DFT results

formula & symmetry & case & functional & remark & result \\
\hline
orthorhombic CaIn$_2$Se$_4$ & Cccm & T = 300 K & r²SCAN+rVV10 & - & phonon frequency below which 50% of the heat is carried 36 cm^-1; phonon frequency below which 90% of the heat is carried 103 cm^-1 \\
monoclinic K$_3$SbO$_4$ & P2/c & - & DFT (r2SCAN) & has imaginary modes; without LO-TO splitting & highest Γ-point phonon frequency 634 cm^-1 \\
tetragonal Rb$_2$PdF$_4$ & P4/mmm & - & DFT (r2SCAN) & - & high-frequency edge of the phonon DOS 553 cm^-1; highest Γ-point LO phonon wavenumber 552 cm^-1; mean phonon frequency 204 cm^-1; Debye temperature Θ$_D$ based on the mean phonon frequency ⟨ω⟩ 391 K; widest phononic band gap 172 cm^-1; zero-point energy 37.9 meV/atom \\
rhombohedral trithorium tetranitride & R$\bar{3}$m & - & r²SCAN with spin–orbit coupling & - & undoped electrical conductivity over relaxation time along the a axis at 900 K 0.00070 ×10¹⁸ per Ω m s; intrinsic c-axis conductivity normalised by the relaxation time τ at 900 K 0.00037 ×10¹⁸ per Ω m s \\
tetragonal MgMnTe$_2$ & P$\bar{4}$m2 & - & r²SCAN+rVV10 & - & net spin moment 0.00 μB/atom \\
tetragonal MgCdZn$_2$S$_4$ & I$\bar{4}$2m & - & DFT (r2SCAN) & signs depend on the cell's orientation & linear EO (Pockels) coefficient r$_{63}$ -1.84 pm/V; linear EO (Pockels) coefficient r$_{41}$ -1.69 pm/V \\
monoclinic Mn$_2$PtSe$_6$ & C2/m & T = 300 K & r²SCAN+rVV10 & - & phonon frequency below which 50% of the heat is carried 51 cm^-1; phonon frequency below which 90% of the heat is carried 103 cm^-1 \\
Bi2Se2S & Immm & electrons & HSE06 with spin–orbit coupling & - & maximum PF/τ at 300 K 14 ×10¹⁰ W/(m K² s); maximum PF/τ at 600 K 45 ×10¹⁰ W/(m K² s); maximum PF/τ at 900 K 81 ×10¹⁰ W/(m K² s) \\
Sr6Fe(CN2)2N3 & P21212 & at 300 K & DFT (r2SCAN) & - & intragrain lattice thermal conductivity along a for a grain size of 100 nm 1.4 W/mK; b-axis κ$_{ph}$ within one 100 nm crystallite 0.86 W/mK; grain-interior phonon thermal conductivity parallel to c at 100 nm grain size 2.0 W/mK \\
zinc-blende gallium(III) nitride & F$\bar{4}$3m & - & DFT (r2SCAN) & - & Fröhlich α for holes 0.95; electron polaron coupling constant α 0.42 \\
orthorhombic Sr$_2$LaTaN$_4$ & Pmn2$_1$ & - & DFT (r2SCAN) & - & maximum polar LO phonon wavenumber 797 cm^-1 \\
SrHfTeO6 & P-31c & at 600 K & DFT (r2SCAN) & - & cubic-to-harmonic force ratio in percent at classical thermal displacements 19; four-phonon percentage of the total scattering rate of heat-carrying phonons 9; coherences' conductivity κ$_C$ as a percentage of total lattice thermal conductivity 11 \\